DFT results

Crystal & Symmetry & Case & Theory & Volume [Å³/atom] \\
\hline
orthorhombic Ga₆Co₅ & Immm, no. 71 & -2% uniaxial strain along [100] & DFT-PBEsol & 12.3 \\